{"formula": "YCo2Si2", "sg": "#139", "case": "(104) surface plane, NSP calculation", "xc": "r²SCAN", "surface energy [J/m2]": 2.00}
{"formula": "Ni3Cr4O9", "sg": "C2/c", "case": "(112) surface", "xc": "r²SCAN", "surface energy [J/m2]": 1.58}
{"formula": "HfGe2MoTe3O2F16", "sg": "#5", "xc": "r2SCAN+rVV10", "E_f [eV atom⁻¹]": -2.54}
{"formula": "9R-SiC", "case": "ion: Cu, by: interstitial, directions: 1", "xc": "HSE06 (on a learned potential's structures, which DFT didn't relax again where its forces were small, with any size correction from that potential's own relaxations, and in HSE06's lattice)", "HSE06 migration barrier of interstitial Cu along the lowest-energy path [eV]": 1.66}
{"formula": "Al3TaO7", "sg": "#2", "xc": "r²SCAN", "E_f [eV atom⁻¹]": -3.20}
{"formula": "CoSc2SbI2", "sg": "P3m1", "xc": "r2SCAN+rVV10", "net spin moment [μ_B/atom]": 0.00}
{"formula": "Pd4GaAl4", "sg": "#166", "xc": "r²SCAN", "density [g/cc]": 7.33, "ΔE vs. competing phases [meV per atom]": 37, "cohesive energy [eV atom⁻¹]": 4.52, "electronic density of states at the Fermi level N(EF) [per eV per atom]": 0.23}
{"formula": "Pb11In6SnTe12I6", "sg": "#8", "xc": "r2SCAN+rVV10", "density [g/cc]": 7.18, "ΔE vs. competing phases [meV per atom]": 55, "cohesive energy [eV atom⁻¹]": 3.01}
{"formula": "Zr2AlN", "sg": "#59", "case": "point defect v_N^0", "xc": "r²SCAN", "M_tot(with vacancy) − M_tot(pristine) [μB]": 0.00}
{"formula": "Ag9Ta8O24", "sg": "#148", "case": "(0001) surface plane", "xc": "r²SCAN", "surface energy [J/m2]": 0.31}
{"formula": "Ga3Al4SbAs4P2", "sg": "Imm2", "case": "(110) surface", "xc": "r²SCAN", "surface energy [J/m2]": 0.92}
{"formula": "HfSnO4", "sg": "#18", "xc": "r2SCAN+rVV10", "density [g/cc]": 8.37, "cohesive energy [eV atom⁻¹]": 6.46}
{"formula": "Pt4Sn", "sg": "#83", "xc": "GGA-PBEsol", "E_f [eV atom⁻¹]": -0.28}
{"formula": "Zn3SnO2F6", "sg": "#10", "xc": "r2SCAN+rVV10", "E_f [eV atom⁻¹]": -2.43}
{"formula": "K6In2NHS5", "sg": "P1", "xc": "r2SCAN+rVV10", "K0 [GPa]": 22}
{"formula": "Fe4Ir3Al", "sg": "#11", "xc": "r²SCAN", "shear elastic modulus [GPa]": 117, "modulus of elasticity in tension [GPa]": 300}